First-principles data

With LC-ωPBE-D3(BJ)/SMD//B3LYP-D4, we obtain for the hydrolysis of the Si–Cl bond of SiH3-Cl in water (associative reaction in pure water with 3 more waters included explicitly) (remark: this method missed its lab check) a maximum Gibbs energy rise from the reactants or any minimum to a later transition state at 25 °C of 22.1 kJ/mol and a common logarithm of the transition-state theory (TST) rate per bond per second in pure water at 25 °C of 8.9.
Calculations on the aqueous cleavage of the Si-N bond of Si(OH)3-NHBH2 (a cluster model of SiBN) by water (3 further explicit waters, in pure water, associative path) with DLPNO-CCSD(T)/CBS//B3LYP-D4 plus ωB97M-V/SMD solvation (remark: this method missed its lab check; ωB97M-V's Si-N barriers are far below those from measured etch rates) yield a maximum Gibbs energy rise from the reactants or any minimum to a later transition state at 25 °C of 118.5 kJ/mol and a common logarithm of the transition-state theory (TST) rate per bond per second in pure water at 25 °C of -8.0.
With ωB97M-V/C-PCM//B3LYP-D4, we obtain for the aqueous cleavage of the Si-Si bond of SiH3-SiH3 (a cluster model of silicon) by NH3 (3 further explicit waters, etchant at 1 mol/L, direct path with no adduct) (remark: this method missed its lab check) a maximum Gibbs energy rise from the reactants or any minimum to a later transition state at 25 °C of 147.0 kJ/mol and a log10(k_Eyring/s⁻¹) per bond at 25 °C with 1 mol/L etchant of -13.0.
Calculations on H2PO4⁻-mediated hydrolysis of the Si–O linkage in the SiO2 model compound SiF3-OSi(OH)3 under aqueous conditions (plus 3 explicit H2O, etchant conc. 1 M, proceeding associatively) with ωB97M-V/SMD//B3LYP-D4 (remark: this method missed its lab check; a lower path may exist) yield a maximum Gibbs energy rise from the reactants or any minimum to a later transition state at 25 °C of 45.6 kJ/mol, a log10(k_Eyring/s⁻¹) per bond at 25 °C with 1 mol/L etchant of 4.8 and a log_10 of the second-order transition-state theory rate constant per bond in M⁻¹ s⁻¹ (25 °C, dilute limit) of 9.3.
Calculations on the cleavage of the Si-N bond in Si(NH2)2(OH)-NHSiH3 (Si3N4 cluster model) by aqueous HF in the presence of H3PO4 (associative reaction path, 1 M etchant as a preformed complex, 3 added explicit waters) with r2SCAN-D4/SMD//B3LYP-D4 (remark: this method missed its lab check; the vibrations don't confirm a saddle; probably overstates the barrier, as another protonated group would leave first; ωB97M-V's Si-N barriers are far below those from measured etch rates) yield a Gibbs free energy of activation ΔG‡ at 25 °C for the greatest climb from the reactants or any previously reached minimum (whether or not on the path) of 64.8 kJ/mol and a log10 of the per-bond transition state theory rate in s⁻¹ at 25 °C with 1 M preformed etchant complex of 1.4.
Calculations on acetic acid-induced In–O scission in In(OH)2(H2O)-OIn(OH)2(H2O) (a cluster mimicking In2O3) in aqueous medium (extra explicit waters: 3, etchant: 1 M, path: new group binds to the metal first) with r2SCAN-D4/SMD//B3LYP-D4 (remark: this method missed its lab check; the metal has fewer neighbors than in many solids, so may react far more easily than its film; the metal may hold too few waters; ωB97M-V's barriers on metals are below measured ones; forms with a further bridge, which can be much lower, were left out) yield a Gibbs free energy of activation ΔG‡ at 25 °C for the greatest climb from the reactants or any previously reached minimum (whether or not on the path) of 44.8 kJ/mol and a log10(k_Eyring/s⁻¹) per bond at 25 °C with 1 mol/L etchant of 4.9.
With ωB97M-V/SMD//B3LYP-D4, we obtain for the aqueous cleavage of the B-O bond of [B(OH)3-OH]⁻ by H2O2 (keeping its O-O bond) (3 further explicit waters, etchant at 1 mol/L, dissociative path) (remark: this method missed its lab check) a maximum Gibbs energy rise from the reactants or any minimum to a later transition state at 25 °C of 48.4 kJ/mol, a log10(k_Eyring/s⁻¹) per bond at 25 °C with 1 mol/L etchant of 4.3 and a log_10 of the second-order transition-state theory rate constant per bond in M⁻¹ s⁻¹ (25 °C, dilute limit) of 4.3.
With DLPNO-CCSD(T)/CBS//B3LYP-D4 plus ωB97M-V/SMD solvation, we obtain for Si-Si scission by OH⁻(aq) (Si model cluster: SiH2(OH)-SiH2OH) (plus 3 explicit H2O, etchant conc. 1 M, proceeding associatively) (remark: this method missed its lab check) a maximum Gibbs energy rise from the reactants or any minimum to a later transition state at 25 °C of 53.6 kJ/mol and a log10(k_Eyring/s⁻¹) per bond at 25 °C with 1 mol/L etchant of 3.4.
Calculations on the aqueous cleavage of the Si-Si bond of Si(SiH3)(CH3)(OH)-SiH3 (a cluster model of silicon with carbon) by water (direct pathway with no adduct intermediate, in pure water, 3 extra water molecules treated explicitly) with r2SCAN-D4/SMD//B3LYP-D4 (remark: this method missed its lab check) yield a maximum Gibbs energy rise from the reactants or any minimum to a later transition state at 25 °C of 103.5 kJ/mol and a common logarithm of the transition-state theory (TST) rate per bond per second in pure water at 25 °C of -5.3.
With LC-ωPBE-D3(BJ)/SMD//B3LYP-D4, we obtain for HF-induced Si–Si bond scission in the silicon model cluster SiH(OH)2–SiH3 in the aqueous phase (extra explicit waters: 3, etchant: 1 M, mechanism: associative, path: alternative to the lowest found) (remark: this method missed its lab check) a maximum Gibbs energy rise from the reactants or any minimum to a later transition state at 25 °C of 94.3 kJ/mol.
With LC-ωPBE-D3(BJ)/SMD//B3LYP-D4, we obtain for the aqueous cleavage of the B-F bond of [B(OH)2F-F]⁻ by water (helped by HF) (3 further explicit waters, etchant at 1 mol/L, dissociative path) (remark: this method missed its lab check) a maximum Gibbs energy rise from the reactants or any minimum to a later transition state at 25 °C of 70.0 kJ/mol and a log10(k_Eyring/s⁻¹) per bond at 25 °C with 1 mol/L etchant of 0.5.
With r2SCAN-D4/SMD//B3LYP-D4, we obtain for the aqueous-phase cleavage of the SiF2-Si backbond by HF on an edge of the H-capped Si10 cage model of Si(100) (plus 3 explicit H2O, etchant conc. 1 M, proceeding associatively) (remark: this method missed its lab check; B3LYP-D4 and ωB97M-V disagree, so the saddle may be misplaced) a maximum Gibbs energy rise from the reactants or any minimum to a later transition state at 25 °C of 53.6 kJ/mol and a log10(k_Eyring/s⁻¹) per bond at 25 °C with 1 mol/L etchant of 3.4.
With r2SCAN-D4/SMD//B3LYP-D4, we obtain for the aqueous cleavage of the Ga-O bond of Ga(OH)2(H2O)-OIn(OH)2(H2O) (a cluster model of an oxide of In, Ga, Zn or Sn, such as IGZO or ITO) by F⁻ (extra explicit waters: 3, etchant: 1 M, path: new group binds to the metal first) (remark: this method missed its lab check; the metal has fewer neighbors than in many solids, so may react far more easily than its film; the metal may hold too few waters; ωB97M-V's barriers on metals are below measured ones; forms with a further bridge, which can be much lower, were left out) a maximum Gibbs energy rise from the reactants or any minimum to a later transition state at 25 °C of 25.5 kJ/mol and a log10(k_Eyring/s⁻¹) per bond at 25 °C with 1 mol/L etchant of 8.3.
Calculations on the aqueous cleavage of the Si-N bond of Si(NH2)3-NHSiH3 (a cluster model of silicon nitride) by acetic acid (3 further explicit waters, etchant at 1 mol/L, an alternative to the lowest path found, associative path) with ωB97M-V/C-PCM//B3LYP-D4 (remark: this method missed its lab check; ωB97M-V's Si-N barriers are far below those from measured etch rates) yield a maximum Gibbs energy rise from the reactants or any minimum to a later transition state at 25 °C of 104.5 kJ/mol.
Calculations on the aqueous oxidation of the Si-Si bond of SiH2-SiH2 in the ring SiH2(SiH2)3 (a cluster model of amorphous silicon) by H2O2 (alternative path (not the lowest found) via multi-step oxidation, 3 extra explicit waters, 1 M etchant) with r2SCAN-D4/SMD//B3LYP-D4 (remark: this method missed its lab check) yield a maximum Gibbs energy rise from the reactants or any minimum to a later transition state at 25 °C of 74.0 kJ/mol.
With r2SCAN-D4/SMD//B3LYP-D4, we obtain for aqueous-phase Si–Cl scission of SiCl(OH)2-Cl by the OH⁻ ion (direct mechanism with no adduct intermediate, 3 additional explicit waters, etchant concentration 1 mol/L) (remark: this method missed its lab check) a maximum Gibbs energy rise from the reactants or any minimum to a later transition state at 25 °C of 53.1 kJ/mol and a log10(k_Eyring/s⁻¹) per bond at 25 °C with 1 mol/L etchant of 3.5.
Calculations on the aqueous cleavage of the Si-N bond of Si(OH)3-NH2 (a cluster model of silicon nitride) by NH2OH (by its O) (3 further explicit waters, etchant at 1 mol/L, associative path) with PBE0-D3(BJ)/SMD//B3LYP-D4 (remark: this method missed its lab check; ωB97M-V's Si-N barriers are far below those from measured etch rates) yield a maximum Gibbs energy rise from the reactants or any minimum to a later transition state at 25 °C of 46.1 kJ/mol and a log10(k_Eyring/s⁻¹) per bond at 25 °C with 1 mol/L etchant of 4.7.
With LC-ωPBE-D3(BJ)/SMD//B3LYP-D4, we obtain for aqueous-phase germanium–oxygen bond cleavage by HF in germanium modeled as the GeH2(GeH3)–OH cluster (plus 3 explicit H2O, etchant conc. 1 M, proceeding associatively) (remark: this method missed its lab check) a maximum Gibbs energy rise from the reactants or any minimum to a later transition state at 25 °C of 64.0 kJ/mol and a log10(k_Eyring/s⁻¹) per bond at 25 °C with 1 mol/L etchant of 1.6.
With ωB97M-V/SMD//B3LYP-D4, we obtain for the aqueous cleavage of the Si-N bond of Si(NH2)2-NH in the ring Si(NH2)2NH(SiH2NH)2 (a cluster model of silicon nitride) by HF (3 further explicit waters, etchant at 1 mol/L, associative path) (remark: this method missed its lab check; probably overstates the barrier, as another protonated group would leave first; ωB97M-V's Si-N barriers are far below those from measured etch rates) a maximum Gibbs energy rise from the reactants or any minimum to a later transition state at 25 °C of 45.9 kJ/mol and a log10(k_Eyring/s⁻¹) per bond at 25 °C with 1 mol/L etchant of 4.7.
With r2SCAN-D4/SMD//B3LYP-D4, we obtain for the breaking of the Si–N bond of Si(NH2)2-NH by a water molecule with the aid of H3PO4 in aqueous medium (silicon nitride modeled as the ring cluster Si(NH2)2NH(SiH2NH)) (extra explicit waters: 3, etchant: 1 M, mechanism: associative, path: alternative to the lowest found) (remark: this method missed its lab check; ωB97M-V's Si-N barriers are far below those from measured etch rates) a maximum Gibbs energy rise from the reactants or any minimum to a later transition state at 25 °C of 9.6 kJ/mol.
With r2SCAN-D4/SMD//B3LYP-D4, we obtain for the aqueous cleavage of the Ge-H bond of GeH(GeH3)2-H (a cluster model of germanium) by OH⁻ (1 further explicit water, etchant at 1 mol/L, direct path with no adduct) (remark: this method missed its lab check; with so few waters the separated reactants lie too high, so the etchant seems too reactive; ωB97M-V's barriers for Ge and SiGe are far above those from measured etch rates) a maximum Gibbs energy rise from the reactants or any minimum to a later transition state at 25 °C of 98.1 kJ/mol and a log10(k_Eyring/s⁻¹) per bond at 25 °C with 1 mol/L etchant of -4.4.
With ωB97M-V/SMD//B3LYP-D4, we obtain for Ge–Si bond cleavage in GeF3-SiH3 (a cluster model of SiGe) by HF2⁻ in aqueous solution (plus 3 explicit H2O, etchant conc. 1 M, proceeding associatively) (remark: this method missed its lab check; ωB97M-V's barriers for Ge and SiGe are far above those from measured etch rates) a maximum Gibbs energy rise from the reactants or any minimum to a later transition state at 25 °C of 142.7 kJ/mol, a log10(k_Eyring/s⁻¹) per bond at 25 °C with 1 mol/L etchant of -12.2 and a log_10 of the second-order transition-state theory rate constant per bond in M⁻¹ s⁻¹ (25 °C, dilute limit) of -10.5.
Calculations on the aqueous cleavage of the Si-Si bond of Si(SiH3)(SnH3)(OH)-SiH3 (a cluster model of SiGeSn) by water (3 further explicit waters, in pure water, direct path with no adduct) with ωB97M-V/SMD//B3LYP-D4 (remark: this method missed its lab check) yield a maximum Gibbs energy rise from the reactants or any minimum to a later transition state at 25 °C of 115.9 kJ/mol and a common logarithm of the transition-state theory (TST) rate per bond per second in pure water at 25 °C of -7.5.
Calculations on the bond-cleaving attack of water, assisted by H3PO4, on the Si–O bond of the SiON cluster model SiF3-OSi(NH2)3 in the aqueous phase (plus 3 explicit H2O, etchant conc. 1 M, proceeding associatively) with ωB97M-V/C-PCM//B3LYP-D4 (remark: this method missed its lab check) yield a maximum Gibbs energy rise from the reactants or any minimum to a later transition state at 25 °C of 35.5 kJ/mol and a log10(k_Eyring/s⁻¹) per bond at 25 °C with 1 mol/L etchant of 6.6.